Calculated properties

AlHfBO5 in P21/c by r2SCAN meta-GGA → computed bandgap 4.67 eV